DD-RSH-CAM predicts that ordered Hg0.5Zn0.5Se in Pna21, No. 33 has a calculated band gap of 1.34 eV.